Calculated properties

With PET-OMat-S (machine-learned potential), we obtain for Cr4AgZnS8 in F-43m a longitudinal wave velocity of the polycrystalline aggregate of 5.511 km s⁻¹, a polycrystalline transverse sound velocity of 2.800 km s⁻¹ and a θ_D from elastic constants of 354.0 K.
With r2SCAN, we obtain for Ta3MoO8 in I4/mmm (remark: doubtful) an average DOS within approximately ±0.4 eV of the Fermi level of 0.471 states/eV per atom and a spin polarization ratio near the Fermi energy of 89.88 %.